Computed values

HSE06 on r2SCAN geometries gives an In atom (bonded to 5 O and 1 H; to 6 O without the defect; 2.13 Å from the defect) at an O vacancy holding two H (charge +2; as one H on metal and a hydroxyl; the missing O was bonded to 4 In; nearest metals In at 2.0 Å, In at 2.3 Å, In at 2.4 Å, In at 2.9 Å and In at 4.0 Å) in glassy In2O3 (remark: such values missed their lab check, which had only other elements; a learned potential made the glass) a QCC C_Q for In-115 of -247 MHz.